When HfSSe over HfSe<sub>2</sub> (Se, Hf and S planes from the bottom up) under AbC AcB-to-AbC BaC sliding (sites lettered from the bottom, anions in capitals, strained to a common lattice) is calculated with DFT (LDA) (remark: not checked against measurements; rough, as the gap is nearly or fully closed; the LDA lacks long-range dispersion), the interlayer binding energy per area in AbC AcB stacking is 11.97 meV Å⁻².